Ti4ZnC2Sb (P-6m2) by PET-OMat-S (machine-learned potential) => lowest optical-branch frequency at the BZ center (negative for an imaginary mode) 73.72 cm-1
HfPt4 (#87) by DFT-PBEsol => second-order elastic constant C33 328.5 GPa, second-order elastic constant C44 104.0 GPa, ν (Hill average) 0.354, longitudinal acoustic velocity (polycrystalline average) 4.232 km/s, transverse acoustic velocity vT in polycrystalline form 2.013 km/s, θD^el 268.5 K